First-principles data

Compound  Space group  System  Method  Remark  Surface energy γ [J/m²]  measured
hexagonal close-packed zirconium  -  (0001) slab, film 12.9 angstroms in thickness  EAM (force field)  -  1.53  Zr (α (hcp), P63/mmc): mean surface energy 1.9 J/m²
MoSi2-type Hf2Cu  I4/mmm  (100) surface, 4.7 Å film  DFT (PBEsol)  -  2.23  -
Hf2N2O  C2/c  (001) surface, 4.8 Å film  SevenNet-l3i5 (machine-learned potential)  -  1.43  -
ordered Zr0.5Ti0.5Si  Pmc21  (010) slab, film 10.3 angstroms in thickness  DFT (PBEsol)  -  2.53  -
ordered Ta0.5Nb0.5N  P-6m2  (11-20) slab, film 8.9 angstroms in thickness  DFT (PBE)  doubtful: it includes the strain energy of another functional's geometry  2.80  -
ordered NiP0.5As0.5  P-6m2  (11-20) slab, film 3.5 angstroms in thickness  rVV10  doubtful: it includes the strain energy of another functional's geometry  0.62  -
cesium hexafluorozirconate  P-3m1  (10-10) slab, film 21.4 angstroms in thickness  SevenNet-0+D3(BJ) (machine-learned potential)  -  0.27  -
ordered Ga0.5Al0.5N  Cm  (010) slab, film 6.3 angstroms in thickness  PBE+D3  doubtful: it includes the strain energy of another functional's geometry  2.27  -
WTaN2  P3m1  (11-20) slab, film 4.5 angstroms in thickness  DFT (PBEsol)  doubtful: it includes the strain energy of another functional's geometry  1.64  -
ZrGeSb  P4/nmm  (100) slab, film 9.5 angstroms in thickness  SevenNet-0 (machine-learned potential)  -  1.08  -
stishovite (silicon dioxide)  P42/mnm  (100) slab, film 10.6 angstroms in thickness  PET-OMat-S (machine-learned potential)  -  1.00  SiO2 (phase not stated): mean surface energy 0.307 J/m² (silica)
w-indium(III) nitride  -  (11-20) slab, film 5.4 angstroms in thickness  DFT (PBE)  -  1.30  -
Zr3CN2  P-3m1  (10-10) slab, film 8.5 angstroms in thickness  DFT (PBEsol)  -  2.95  -
PtGe2  Pnnm  (010) surface, 9.3 Å film  DFT (PBEsol)  -  1.33  -
PtNi  R-3m  (10-10) slab, film 4.7 angstroms in thickness  MEAM (force field)  -  1.91  -
wurtzite magnesium selenide  -  (11-20) slab, film 8.4 angstroms in thickness  DFT (r2SCAN)  -  0.51  -
fcc elemental silver  -  (001) slab, film 16.0 angstroms in thickness  PET-OMAD-S (machine-learned potential)  -  1.16  Ag (Fm-3m): mean surface energy 1.14 J/m² (crystal-vapour)
NbHfCN  P3m1  (11-20) slab, film 6.2 angstroms in thickness  DFT (PBE)  doubtful: it includes the strain energy of another functional's geometry  3.07  -
NiFeSi2  P21  (001) slab, film 8.9 angstroms in thickness  PET-OMat-S (machine-learned potential)  -  2.43  -
Co2NiSi6  Immm  (100) surface, 3.8 Å film  DFT (r2SCAN)  doubtful: it includes the strain energy of another functional's geometry  1.76  -
Cu3Co  R-3m  (11-20) slab, film 3.7 angstroms in thickness  MEAM (force field)  -  1.56  -
BiNaSSe  R3m  (11-20) slab, film 8.2 angstroms in thickness  r²SCAN+D4  doubtful: it includes the strain energy of another functional's geometry  0.50  -
InSc2Y2N5  I4/mmm  (110) slab, film 9.5 angstroms in thickness  DFT-LDA  doubtful: it includes the strain energy of another functional's geometry  1.19  -
Cu2Co  Fm-3m  (311) slab, film 6.6 angstroms in thickness  MACE-MPA-0 (machine-learned potential)  -  -0.38  -